Compound; Space group; System; Functional; Remark; Result
Zr4N; Pm-3m, #221; S-on-N substitution, 1 in 8; PBEsol; -; near-Fermi-level density of states (DOS, window half-width ≈ 0.4 eV) 0.826 states/eV per atom
MgAg2TeSe4; Imma; (110) surface, 11.1 Å film; BLYP; doubtful: it includes the strain energy of another functional's geometry; surface energy 0.02 J m⁻²
YVSe4; I41/a; -; PBEsol; -; heat of formation -0.91 eV/atom
In3Ga3SSe5; Cm; sheet, 2 layers; SevenNet-l3i5+D3(BJ) (machine-learned potential); -; cleavage energy 0.28 J m⁻²
SrCaMnO4; I4mm; neutral Mn-on-Sr antisite, 28-atom cell; optB88-vdW; -; "total spin magnetic moment of the cell 5 Bohr magnetons; maximum local spin moment 4.440 Bohr magnetons"
NbSn2PtTe8; P2/m, #10; -; HSE06+D3(BJ); -; calculated band gap 0.00 eV
Rh4Pt5 (110) surface; I4/mmm, #139; 11.6 Å film; PBEsol; -; near-Fermi-level density of states (DOS, window half-width ≈ 0.2 eV) 1.878 states/eV per atom
YSi2; P6/mmm, #191; Sb-on-Si substitution, 1 in 24; PBEsol; -; substitution energy 1.26 eV
Ni4Cu3Al; Pmm2; neutral Cu vacancy (site 3 of 3), 32-atom cell, from the pure elements; MACE-MPA-0 (machine-learned potential); -; formation energy E_f 1.33 eV
Sc3CAs; Cmcm; La substituting for Sc (14-fold site), 16.7% La; vdW-DF-cx; -; near-Fermi-level density of states (DOS, window half-width ≈ 0.4 eV) 0.810 states/eV per atom
Ti8C4O3; C2/m, #12; neutral missing C atom (site 3 of 3), 30-atom cell; PBEsol+DMFT; -; "largest local d moment surviving at long times in the paramagnet 0.123 Bohr magnetons; instantaneous d-shell moment (maximum over sites) 1.555 Bohr magnetons"
famatinite-type In0.25Ga0.75N; -; neutral interstitial F, 32-atom cell, from the pure elements; PBEsol; -; formation energy E_f 0.91 eV
SrBiO2Br (010) surface; P2_1/m, #11; 8.5 Å film; r²SCAN+D3(BJ)-ATM; -; CBM depth below vacuum 2.28 eV
Cd3Hg3S4Te2; P3m1, #156; neutral missing Hg atom (site 3 of 3), 48-atom cell, from the pure elements; optPBE-vdW; -; formation energy E_f 0.53 eV
ordered Cd0.25Zn0.75Te (010) surface; Cm, #8; 4.4 Å film; HSE06; -; "avg. NN distance rNN 2.604 Å; z_max − z_min of the slab's atomic positions 2.762 Å; shortest interatomic distance d_min 2.576 Å"
Pd5PtB4; C2, #5; -; r²SCAN+rVV10; doubtful: it includes the strain energy of another functional's geometry; mixing energy relative to Pt3B2 and Pd3B2 in the R-3c structure -11.36 meV atom⁻¹